DFT results

Task: estimate the RPBE//rev-vdW-DF2 result for the reaction CO2* → CO* + O* on Rh(211) precovered with 7.5 O per nm² (1.07 nm² cell) (remark: the barrier may be too high, as the path starts above the reactants' lowest state; the layer rearranges into a higher form than its reference, and a lower one may exist).
Answer: activation energy (E_a) relative to the adsorbed reactant state 1.75 eV, E_a of the reverse step, with the products adsorbed apart as the reference 0.85 eV and apparent activation barrier, referenced to the gas-phase reactant 1.80 eV